Within r2SCAN meta-GGA, the (10-10) surface of Y2CO (R-3m) (5.0 Å film) is found to have a specific surface energy of 2.04 J m-2.